Within VASP (PBEsol with hybrid band edges), aluminum-doped 4H-SiC with a doping concentration of 10^18.4 cm⁻³, annealed at 1200 °C after growth at 1700 °C, an anion share of 1 and a hydrogen pressure of 10^−1 bar (remark: hydrogen from H2 or its compound with the anion, whichever gives it the lower chemical potential; in holes, at the solubility limit) is found to have a log10 doping limit (cm⁻³) of 17.19.
Si with 5% Ge, doped with 10^16.1 cm⁻³ In, grown at 700 °C was studied in VASP (PBEsol) (remark: in holes, at the solubility limit), where its log10 doping limit (cm⁻³) equals 16.31.
Within HSE (33% exact exchange) defect energies in mass action, GaAs, doped with 10^18 cm⁻³ Zn, grown at 520 °C with anion share 0.5 (remark: in holes, at the solubility limit) is found to have a log10 doping limit (cm⁻³) of 19.26.
CdTe grown in a hydrogen ambient (10^0 bar, 1000 °C, anion share 0.25) with P at a doping level of 10^17.2 cm⁻³ was studied in our DFT code (r²SCAN) (remark: in holes, at the solubility limit), where its log10 doping limit (cm⁻³) equals 19.86.
P-doped (10^19.35 cm⁻³) ZnTe alloyed with 15% CdTe and grown at 1000 °C with an anion share of 0.2 was studied in our DFT code (r²SCAN) (remark: in holes, at the solubility limit), where its log10 doping limit (cm⁻³) equals 20.38.
zinc-doped GaAs containing 50 mol% GaSb, with a dopant concentration of 10^18.17 cm⁻³, after growth in 10^−1 bar of hydrogen at 600 °C and anion share 0.6 followed by annealing at 400 °C was studied in VASP (PBEsol with hybrid band edges) (remark: in holes, at the solubility limit), where its log10 doping limit (cm⁻³) equals 20.00.
WSe2:Nb ([Nb] = 10^19.3 cm⁻³, growth temperature 1100 °C, anion share 0.75) was studied in our DFT code (r²SCAN) (remark: in holes, at the solubility limit), where its log10 doping limit (cm⁻³) equals 21.08.
Zn-doped (10^19.8 cm⁻³) GaSb alloyed with 12% AlSb and grown at 700 °C with an anion share of 1 was studied in VASP (PBEsol with hybrid band edges) (remark: in holes, at the solubility limit), where its log10 doping limit (cm⁻³) equals 20.44.
Within VASP (PBEsol), WS2:Nb ([Nb] = 10^19.3 cm⁻³, growth temperature 1100 °C, anion share 0.9) (remark: in holes, at the solubility limit) is found to have a log10 doping limit (cm⁻³) of 20.97.
SnSe:Na ([Na] = 10^19.36 cm⁻³, growth temperature 500 °C, anion share 1) was studied in VASP (PBEsol with hybrid band edges) (remark: in holes, at the solubility limit), where its log10 doping limit (cm⁻³) equals 20.05.
ZnTe, doped with 10^16.8 cm⁻³ Cu, grown at 600 °C with anion share 0.98 was studied in VASP (PBEsol with hybrid band edges) (remark: in holes, at the solubility limit), where its log10 doping limit (cm⁻³) equals 18.24.
Within our DFT code (r²SCAN), Ge, doped with 10^20.45 cm⁻³ Ga, grown at 900 °C (remark: in holes, at the solubility limit) is found to have a log10 doping limit (cm⁻³) of 20.94.
Zn-doped (10^18.5 cm⁻³) GaSb alloyed with 10% AlSb and grown at 700 °C with an anion share of 1 was studied in VASP (PBEsol with hybrid band edges) (remark: in holes, at the solubility limit), where its log10 doping limit (cm⁻³) equals 20.45.
GaAs (Mg doping 10^19/cm³, Te doping 10^18.2/cm³, growth temp. 600°C, anion share 0.55) was studied in VASP (PBEsol) (remark: in holes, at the solubility limit), where its log10 doping limit (cm⁻³) equals 17.88.
magnesium-doped InAs containing 47 mol% GaAs, with a dopant concentration of 10^19.3 cm⁻³, after growth in 10^−1 bar of hydrogen at 600 °C and anion share 0.9 followed by annealing at 400 °C was studied in VASP (PBEsol with hybrid band edges) (remark: in holes, at the solubility limit), where its log10 doping limit (cm⁻³) equals 18.46.
Within VASP (PBEsol), Zn-doped (10^17.5 cm⁻³) GaAs alloyed with 32% AlAs and grown at 425 °C with an anion share of 0 (remark: in holes, at the solubility limit) is found to have a log10 doping limit (cm⁻³) of 18.33.
GaAs (Be doping 10^17.4/cm³, O doping 10^17.5/cm³, growth temp. 600°C, anion share 0.5) was studied in our DFT code (r²SCAN) (remark: in holes, at the solubility limit), where its log10 doping limit (cm⁻³) equals 9.771.
Within VASP (PBEsol), MoS2:Nb ([Nb] = 10^20.3 cm⁻³, growth temperature 700 °C, anion share 0.9) (remark: in holes, at the solubility limit) is found to have a log10 doping limit (cm⁻³) of 20.78.
WS2 with 20% MoS2, doped with 10^20.6 cm⁻³ Nb, grown at 1000 °C with anion share 0.87 was studied in our DFT code (r²SCAN) (remark: in holes, at the solubility limit), where its log10 doping limit (cm⁻³) equals 20.82.
Be-doped (10^17.4 cm⁻³) GaAs alloyed with 32% AlAs and grown at 700 °C with an anion share of 0.5 was studied in HSE (33% exact exchange) defect energies in mass action (remark: in holes, at the solubility limit), where its log10 doping limit (cm⁻³) equals 19.26.
GaSb, doped with 10^20.18 cm⁻³ Zn, grown at 700 °C with anion share 0.6 was studied in VASP (PBEsol) (remark: in holes, at the solubility limit), where its log10 doping limit (cm⁻³) equals 20.72.
a 4H-SiC crystal grown in hydrogen (10^−1 bar, 1950 °C, anion share 0.9) with Al incorporated at 10^18.8 cm⁻³ was studied in VASP (PBEsol) (remark: hydrogen from H2 or its compound with the anion, whichever gives it the lower chemical potential; in holes, at the solubility limit), where its log10 doping limit (cm⁻³) equals 20.47.
Within VASP (PBEsol with hybrid band edges), InSe:Zn ([Zn] = 10^17.6 cm⁻³, growth temperature 350 °C, anion share 0.75) (remark: in holes, at the solubility limit) is found to have a log10 doping limit (cm⁻³) of 3.170.
Within VASP (PBEsol with hybrid band edges), beryllium-doped BP containing 40 mol% BAs, with a dopant concentration of 10^18.92 cm⁻³, after growth in 10^−3 bar of hydrogen at 900 °C and anion share 0 followed by annealing at 575 °C (remark: in holes, at the solubility limit) is found to have a log10 doping limit (cm⁻³) of 18.50.
a crystal of silicon grown at 400 °C with boron impurities at a density of 10^20.4 cm⁻³ was studied in VASP (PBEsol with hybrid band edges) (remark: in holes, at the solubility limit), where its log10 doping limit (cm⁻³) equals 17.23.
Within VASP (PBEsol with hybrid band edges), beryllium-doped GaSb with a dopant concentration of 10^19.75 cm⁻³, annealed at 550 °C after growth at 700 °C, an anion share of 0.65 and a hydrogen partial pressure of 10^−0.5 bar (remark: in holes, at the solubility limit) is found to have a log10 doping limit (cm⁻³) of 19.97.
Within HSE (25% exact exchange in Si, 33% in Ge) defect energies with mass action, Si, doped with 10^20.5 cm⁻³ Ga, grown at 1200 °C (remark: in holes, at the solubility limit) is found to have a log10 doping limit (cm⁻³) of 20.06.
Li-doped (10^18 cm⁻³) ZnTe alloyed with 45% MgTe and grown at 500 °C with an anion share of 1 was studied in VASP (PBEsol with hybrid band edges) (remark: in holes, at the solubility limit), where its log10 doping limit (cm⁻³) equals 14.61.
Within HSE (33% exact exchange) defect energies in mass action, InP, doped with 10^16.95 cm⁻³ Mg, grown at 850 °C with anion share 0.7 (remark: in holes, at the solubility limit) is found to have a log10 doping limit (cm⁻³) of 18.05.
Within VASP (PBEsol with hybrid band edges), a GaAs–AlAs alloy (5% AlAs) with carbon doping of 10^16.8 cm⁻³, grown at 550 °C (anion share 0.65, hydrogen pressure 10^−0.5 bar) and post-annealed at 550 °C (remark: in holes, at the solubility limit) is found to have a log10 doping limit (cm⁻³) of 8.736.
Within our DFT code (r²SCAN), P-doped (10^19.7 cm⁻³) MoS2 alloyed with 15% WS2 and grown at 650 °C with an anion share of 0.7 (remark: in holes, at the solubility limit) is found to have a log10 doping limit (cm⁻³) of 17.08.
zinc-doped GaSb containing 40 mol% AlSb, with a dopant concentration of 10^18 cm⁻³, after growth in 10^−3 bar of hydrogen at 520 °C and anion share 0.5 followed by annealing at 350 °C was studied in VASP (PBEsol with hybrid band edges) (remark: in holes, at the solubility limit), where its log10 doping limit (cm⁻³) equals 19.78.